DFT results

formula, space group, system, functional, remark, result, experiment
AsScTi2, Cmcm, -, HSE06 hybrid DFT, -, calculated band gap 0.0 eV, -
MoSi2W2, P4/mbm, -, r2SCAN meta-GGA, doubtful, electronic density of states near the Fermi level (within about 0.2 eV) 0.464 states/eV per atom, -
As3B2Ga2N, Amm2, -, r2SCAN meta-GGA, -, V/N 15 Å³/atom, -
CrFe3Li4O8, P2/m, -, CHGNet 0.3.0 (machine-learned potential), -, V/N 9 Å³/atom, -
Na2SSe, P6_3mc, +0.8% biaxial strain in the (10-10) plane, HSE06 hybrid DFT, -, c-axis lattice parameter 10.61 angstrom; D_calc 2.702 g cm⁻³; mean distance to the closest neighbouring atom 2.608 angstrom; distance from sulfur to the closest atom in its first coordination shell 2.286 angstrom; longest center-to-vertex distance in the S coordination polyhedron 2.286 angstrom; (10-10) out-of-plane strain -0.483 %, -
Nb2SSe9Sn3, P3m1, +3% biaxial strain in the (0001) plane, r²SCAN+rVV10, -, calculated band gap 0.0 eV, -
AgHS, Pmc2_1, -, DD-r²SCANH, -, calculated band gap 2.4 eV, -
C4HfSi3, Amm2, -, MACE-MPA-0 (machine-learned potential), -, G_Hill 48.37 GPa; Hill Young's modulus EH 132.9 GPa; Poisson's ratio (Voigt–Reuss–Hill average) 0.374; isotropic aggregate VP 6.678 km/s; S-wave velocity of the polycrystalline material 2.996 km/s; Debye temperature (elastic) 439.8 K, -
Mn3Ir13, Amm2, -, r2SCAN meta-GGA, not the ground state, bulk modulus K 297 GPa, -
CuAgSi4N6, P-6m2, -, r²SCAN+rVV10, -, calculated lowest direct band-gap energy E_dir 0.619 eV, -
O2Zr, Pca2_1, -, DFT (PBEsol), without LO-TO splitting, highest optical phonon frequency at Γ 712 cm-1, "O2Zr (monoclinic, P21/c): highest zone-centre phonon 757 cm⁻¹ (highest Raman-active mode, Raman spectroscopy)"
PSbTi2, P6_3/mmc, -, HSE12s, -, electronic density of states near the Fermi level (within about 0.2 eV) 0.282 states/eV per atom, -